Task: estimate the a collision-limit estimate on ωB97M(2)//PBE0-D3(BJ) result for the gas-phase reaction GaBr3(OH2) → GaBr3 + H2O (remark: not checked against measurements).
Answer: log10 of an upper bound on the high-pressure rate constant in s⁻¹ (200 °C) 8.7, log10 of an upper bound on the high-pressure rate constant in s⁻¹ (300 °C) 10.0 and log10 of an upper bound on the high-pressure rate constant in s⁻¹ (400 °C) 10.9

Q: What does a collision-limit estimate on PBE0-D3(BJ) give for the gas-phase reaction BiCl2(hmds) → BiCl2 + hmds (hmds: bis(trimethylsilyl)amido) (remark: not checked against measurements)?
A: The log10 of an upper bound on the high-pressure rate constant in s⁻¹ (200 °C) is -7.4, the log10 of an upper bound on the high-pressure rate constant in s⁻¹ (300 °C) is -2.5 and the log10 of an upper bound on the high-pressure rate constant in s⁻¹ (400 °C) is 1.0.

Q: What does a collision-limit estimate on ωB97M(2)//PBE0-D3(BJ) give for the gas-phase reaction SiH2(NH2Me) → SiH2 + MeNH2 (remark: not checked against measurements)?
A: The log10 of an upper bound on the high-pressure rate constant in s⁻¹ (200 °C) is 3.1, the log10 of an upper bound on the high-pressure rate constant in s⁻¹ (300 °C) is 5.6 and the log10 of an upper bound on the high-pressure rate constant in s⁻¹ (400 °C) is 7.3.

Task: estimate the a collision-limit estimate on CCSD(T)//PBE0-D3(BJ) result for the gas-phase reaction Cr(CO)5(NCMe) → Cr(CO)5 + MeCN (NCMe: acetonitrile) (remark: not checked against measurements; the program warned about an electronic state).
Answer: log10 of an upper bound on the high-pressure rate constant in s⁻¹ (200 °C) 3.6, log10 of an upper bound on the high-pressure rate constant in s⁻¹ (300 °C) 6.2 and log10 of an upper bound on the high-pressure rate constant in s⁻¹ (400 °C) 8.0

Q: What does a collision-limit estimate on r²SCAN-D4//PBE0-D3(BJ) give for the gas-phase reaction SbCl2(NCO) → SbCl2 + NCO (remark: not checked against measurements)?
A: The log10 of an upper bound on the high-pressure rate constant in s⁻¹ (200 °C) is -16.7, the log10 of an upper bound on the high-pressure rate constant in s⁻¹ (300 °C) is -10.6 and the log10 of an upper bound on the high-pressure rate constant in s⁻¹ (400 °C) is -6.4.

Task: estimate the a collision-limit estimate on PBE0-D3(BJ) result for the gas-phase reaction InMe2(OSiMe3) → InMe2 + OSiMe3 (remark: not checked against measurements).
Answer: log10 of an upper bound on the high-pressure rate constant in s⁻¹ (200 °C) -24.1, log10 of an upper bound on the high-pressure rate constant in s⁻¹ (300 °C) -16.4 and log10 of an upper bound on the high-pressure rate constant in s⁻¹ (400 °C) -11.1

Task: estimate the a collision-limit estimate on r²SCAN-D4//PBE0-D3(BJ) result for the gas-phase reaction MoCl5(OiPr) → MoCl5 + OiPr (remark: not checked against measurements).
Answer: log10 of an upper bound on the high-pressure rate constant in s⁻¹ (200 °C) -4.6, log10 of an upper bound on the high-pressure rate constant in s⁻¹ (300 °C) -0.3 and log10 of an upper bound on the high-pressure rate constant in s⁻¹ (400 °C) 2.7

Q: What does a collision-limit estimate on ωB97M(2)//PBE0-D3(BJ) give for the gas-phase reaction Ti(C5Me5)I3 → Ti(C5Me5)I2 + I (remark: not checked against measurements; the functionals disagree widely)?
A: The log10 of an upper bound on the high-pressure rate constant in s⁻¹ (200 °C) is -10.2, the log10 of an upper bound on the high-pressure rate constant in s⁻¹ (300 °C) is -5.3 and the log10 of an upper bound on the high-pressure rate constant in s⁻¹ (400 °C) is -2.0.

Task: estimate the a collision-limit estimate on CCSD(T)//PBE0-D3(BJ) result for the gas-phase reaction Ag(hfac)(NMe3) → Ag(hfac) + NMe3 (hfac: hexafluoroacetylacetonato) (remark: not checked against measurements).
Answer: log10 of an upper bound on the high-pressure rate constant in s⁻¹ (200 °C) 4.5, log10 of an upper bound on the high-pressure rate constant in s⁻¹ (300 °C) 6.9 and log10 of an upper bound on the high-pressure rate constant in s⁻¹ (400 °C) 8.6

Q: What does a collision-limit estimate on ωB97M(2)//PBE0-D3(BJ) give for the gas-phase reaction GeCl2(NMe2)2 → GeCl(NMe2)2 + Cl (remark: not checked against measurements)?
A: The log10 of an upper bound on the high-pressure rate constant in s⁻¹ (200 °C) is -26.6, the log10 of an upper bound on the high-pressure rate constant in s⁻¹ (300 °C) is -18.9 and the log10 of an upper bound on the high-pressure rate constant in s⁻¹ (400 °C) is -13.4.

Q: What does a collision-limit estimate on PBE0-D3(BJ) give for the gas-phase reaction InCl2(Me-amd) → InCl2 + Me-amd (Me-amd: N,N'-dimethylacetamidinato) (remark: not checked against measurements)?
A: The log10 of an upper bound on the high-pressure rate constant in s⁻¹ (200 °C) is -16.4, the log10 of an upper bound on the high-pressure rate constant in s⁻¹ (300 °C) is -10.1 and the log10 of an upper bound on the high-pressure rate constant in s⁻¹ (400 °C) is -5.7.

Q: What does a collision-limit estimate on CCSD(T)//PBE0-D3(BJ) give for the gas-phase reaction TaHF4 → TaHF3 + F (remark: not checked against measurements)?
A: The log10 of an upper bound on the high-pressure rate constant in s⁻¹ (200 °C) is -47.3, the log10 of an upper bound on the high-pressure rate constant in s⁻¹ (300 °C) is -35.9 and the log10 of an upper bound on the high-pressure rate constant in s⁻¹ (400 °C) is -28.0.

Q: What does a collision-limit estimate on CCSD(T)//PBE0-D3(BJ) give for the gas-phase reaction [SrH2]2 → 2 SrH2 (remark: not checked against measurements)?
A: The log10 of an upper bound on the high-pressure rate constant in s⁻¹ (200 °C) is -9.9, the log10 of an upper bound on the high-pressure rate constant in s⁻¹ (300 °C) is -5.1 and the log10 of an upper bound on the high-pressure rate constant in s⁻¹ (400 °C) is -1.8.

Task: estimate the a collision-limit estimate on r²SCAN-D4//PBE0-D3(BJ) result for the gas-phase reaction SiH2F2 → SiHF2 + H (remark: not checked against measurements).
Answer: log10 of an upper bound on the high-pressure rate constant in s⁻¹ (200 °C) -25.0, log10 of an upper bound on the high-pressure rate constant in s⁻¹ (300 °C) -17.7 and log10 of an upper bound on the high-pressure rate constant in s⁻¹ (400 °C) -12.5

Q: What does a collision-limit estimate on ωB97M(2)//PBE0-D3(BJ) give for the gas-phase reaction RhCp(CO)(PF3) → RhCp(PF3) + CO (remark: not checked against measurements; a ground state's spin is unsure)?
A: The log10 of an upper bound on the high-pressure rate constant in s⁻¹ (200 °C) is -8.8, the log10 of an upper bound on the high-pressure rate constant in s⁻¹ (300 °C) is -4.1 and the log10 of an upper bound on the high-pressure rate constant in s⁻¹ (400 °C) is -0.8.

Q: What does a collision-limit estimate on r²SCAN-D4//PBE0-D3(BJ) give for the gas-phase reaction SiCl3(OMe) → SiCl2(OMe) + Cl (remark: not checked against measurements)?
A: The log10 of an upper bound on the high-pressure rate constant in s⁻¹ (200 °C) is -32.7, the log10 of an upper bound on the high-pressure rate constant in s⁻¹ (300 °C) is -23.9 and the log10 of an upper bound on the high-pressure rate constant in s⁻¹ (400 °C) is -17.8.

Q: What does a collision-limit estimate on ωB97M(2)//PBE0-D3(BJ) give for the gas-phase reaction Si(NMe2)3(iPr-amd) → Si(NMe2)3 + iPr-amd (iPr-amd: N,N'-diisopropylacetamidinato) (remark: not checked against measurements)?
A: The log10 of an upper bound on the high-pressure rate constant in s⁻¹ (200 °C) is -22.7, the log10 of an upper bound on the high-pressure rate constant in s⁻¹ (300 °C) is -14.9 and the log10 of an upper bound on the high-pressure rate constant in s⁻¹ (400 °C) is -9.3.

Task: estimate the a collision-limit estimate on CCSD(T)//PBE0-D3(BJ) result for the gas-phase reaction WBr2 → WBr + Br (remark: not checked against measurements; a ground state's spin is unsure).
Answer: log10 of an upper bound on the high-pressure rate constant in s⁻¹ (200 °C) -25.8, log10 of an upper bound on the high-pressure rate constant in s⁻¹ (300 °C) -18.6 and log10 of an upper bound on the high-pressure rate constant in s⁻¹ (400 °C) -13.5

Q: What does a collision-limit estimate on ωB97M-V//PBE0-D3(BJ) give for the gas-phase reaction ScFCl2 → ScCl2 + F (remark: not checked against measurements)?
A: The log10 of an upper bound on the high-pressure rate constant in s⁻¹ (200 °C) is -54.1, the log10 of an upper bound on the high-pressure rate constant in s⁻¹ (300 °C) is -41.7 and the log10 of an upper bound on the high-pressure rate constant in s⁻¹ (400 °C) is -33.1.

Task: estimate the a collision-limit estimate on CCSD(T)//PBE0-D3(BJ) result for the gas-phase reaction ZnMe(OSiMe3) → ZnMe + OSiMe3 (remark: not checked against measurements).
Answer: log10 of an upper bound on the high-pressure rate constant in s⁻¹ (200 °C) -34.4, log10 of an upper bound on the high-pressure rate constant in s⁻¹ (300 °C) -25.3 and log10 of an upper bound on the high-pressure rate constant in s⁻¹ (400 °C) -18.8

Q: What does a collision-limit estimate on PBE0-D3(BJ) give for the gas-phase reaction SnF4(NH2Me) → SnF4 + MeNH2 (remark: not checked against measurements)?
A: The log10 of an upper bound on the high-pressure rate constant in s⁻¹ (200 °C) is 3.6, the log10 of an upper bound on the high-pressure rate constant in s⁻¹ (300 °C) is 6.1 and the log10 of an upper bound on the high-pressure rate constant in s⁻¹ (400 °C) is 7.8.

Task: estimate the a collision-limit estimate on PBE0-D3(BJ) result for the gas-phase reaction MoBr4 → MoBr3 + Br (remark: not checked against measurements).
Answer: log10 of an upper bound on the high-pressure rate constant in s⁻¹ (200 °C) -13.5, log10 of an upper bound on the high-pressure rate constant in s⁻¹ (300 °C) -8.1 and log10 of an upper bound on the high-pressure rate constant in s⁻¹ (400 °C) -4.3

Q: What does a collision-limit estimate on PBE0-D3(BJ) give for the gas-phase reaction Si(OMe)3(dmp) → Si(OMe)3 + dmp (dmp: 3-dimethylaminopropyl) (remark: not checked against measurements)?
A: The log10 of an upper bound on the high-pressure rate constant in s⁻¹ (200 °C) is -20.0, the log10 of an upper bound on the high-pressure rate constant in s⁻¹ (300 °C) is -12.8 and the log10 of an upper bound on the high-pressure rate constant in s⁻¹ (400 °C) is -7.7.

Q: What does a collision-limit estimate on ωB97M-V//PBE0-D3(BJ) give for the gas-phase reaction Al(OAc)3 → Al(OAc)2 + OAc (remark: not checked against measurements)?
A: The log10 of an upper bound on the high-pressure rate constant in s⁻¹ (200 °C) is -46.1, the log10 of an upper bound on the high-pressure rate constant in s⁻¹ (300 °C) is -34.5 and the log10 of an upper bound on the high-pressure rate constant in s⁻¹ (400 °C) is -26.4.

Q: What does a collision-limit estimate on r²SCAN-D4//PBE0-D3(BJ) give for the gas-phase reaction LaCp2(iPr) → LaCp2 + iPr (remark: not checked against measurements)?
A: The log10 of an upper bound on the high-pressure rate constant in s⁻¹ (200 °C) is -3.8, the log10 of an upper bound on the high-pressure rate constant in s⁻¹ (300 °C) is 0.3 and the log10 of an upper bound on the high-pressure rate constant in s⁻¹ (400 °C) is 3.2.

Q: What does a collision-limit estimate on CCSD(T)//PBE0-D3(BJ) give for the gas-phase reaction Hf(NHMe)(NMe2)3 → Hf(NMe2)3 + NHMe (remark: not checked against measurements)?
A: The log10 of an upper bound on the high-pressure rate constant in s⁻¹ (200 °C) is -27.0, the log10 of an upper bound on the high-pressure rate constant in s⁻¹ (300 °C) is -19.0 and the log10 of an upper bound on the high-pressure rate constant in s⁻¹ (400 °C) is -13.4.

Task: estimate the a collision-limit estimate on ωB97M(2)//PBE0-D3(BJ) result for the gas-phase reaction Zr(OH)(OMe)3 → Zr(OH)(OMe)2 + OMe (remark: not checked against measurements).
Answer: log10 of an upper bound on the high-pressure rate constant in s⁻¹ (200 °C) -32.7, log10 of an upper bound on the high-pressure rate constant in s⁻¹ (300 °C) -23.5 and log10 of an upper bound on the high-pressure rate constant in s⁻¹ (400 °C) -17.1

Q: What does a collision-limit estimate on r²SCAN-D4//PBE0-D3(BJ) give for the gas-phase reaction NbCl → Nb + Cl (remark: not checked against measurements; spin-orbit coupling is treated only roughly)?
A: The log10 of an upper bound on the high-pressure rate constant in s⁻¹ (200 °C) is -33.3, the log10 of an upper bound on the high-pressure rate constant in s⁻¹ (300 °C) is -24.9 and the log10 of an upper bound on the high-pressure rate constant in s⁻¹ (400 °C) is -19.0.

Task: estimate the a collision-limit estimate on r²SCAN-D4//PBE0-D3(BJ) result for the gas-phase reaction InH2(CF3) → InH2 + CF3 (remark: not checked against measurements).
Answer: log10 of an upper bound on the high-pressure rate constant in s⁻¹ (200 °C) -9.3, log10 of an upper bound on the high-pressure rate constant in s⁻¹ (300 °C) -4.7 and log10 of an upper bound on the high-pressure rate constant in s⁻¹ (400 °C) -1.5

Q: What does a collision-limit estimate on ωB97M(2)//PBE0-D3(BJ) give for the gas-phase reaction BMe2(SH) → BMe2 + SH (remark: not checked against measurements)?
A: The log10 of an upper bound on the high-pressure rate constant in s⁻¹ (200 °C) is -32.5, the log10 of an upper bound on the high-pressure rate constant in s⁻¹ (300 °C) is -23.6 and the log10 of an upper bound on the high-pressure rate constant in s⁻¹ (400 °C) is -17.4.

Q: What does a collision-limit estimate on PBE0-D3(BJ) give for the gas-phase reaction GeCl(NH2)3 → Ge(NH2)3 + Cl (remark: not checked against measurements)?
A: The log10 of an upper bound on the high-pressure rate constant in s⁻¹ (200 °C) is -28.3, the log10 of an upper bound on the high-pressure rate constant in s⁻¹ (300 °C) is -20.4 and the log10 of an upper bound on the high-pressure rate constant in s⁻¹ (400 °C) is -14.9.

Q: What does a collision-limit estimate on r²SCAN-D4//PBE0-D3(BJ) give for the gas-phase reaction NbBr4 → NbBr3 + Br (remark: not checked against measurements)?
A: The log10 of an upper bound on the high-pressure rate constant in s⁻¹ (200 °C) is -21.4, the log10 of an upper bound on the high-pressure rate constant in s⁻¹ (300 °C) is -14.6 and the log10 of an upper bound on the high-pressure rate constant in s⁻¹ (400 °C) is -9.9.